DFT results

A Si atom (in C2H7Si; bonded to H and 2 C, and to O of the surface) of reacted SiHMe3 (split into C2H7Si (on Al and O) and CH3 (on Al)) on clean (0001)-oriented α-Al2O3 surface (θ = 0.73 nm⁻²) was studied in r2SCAN on r2SCAN+rVV10 geometries (remark: other products may be lower), where its Bader charge of Si (ground state) equals 2.86 e, its Bader charge of Si (with the core hole, counting its charge) equals 2.10 e and its adsorbate's gain of Bader electrons with the core hole (which overstates the charge transfer) equals 0.31.